First-principles data

1. α-cristobalite SiO2(101) with 4.9 Si-H per nm², etch step (*O)3SiH + HF(g) + HF(g) → (*O)2SiHF + *OH + HF(g) (HF breaking the Si-O back bond, with a second HF as the proton's relay), simulation box with 1.63 nm² in-plane area: r2SCAN+rVV10 (remark: not checked against measurements; a better way to the gas may need less) E_des of the gaseous product 0.36 eV
2. otherwise bare Si(001)-(2×1), reaction H* + H* → H2(g) (recombinative desorption) at neighbouring atoms of two dimers in one row (Si-H and Si-H), slab model with a 2.36 nm² lateral cell: r2SCAN+rVV10 (remark: not checked against measurements; a bare dimer is flat rather than buckled in some state; includes a rearrangement after desorption; the reference surface relaxed to a lower form) energy required to desorb the gaseous product -0.16 eV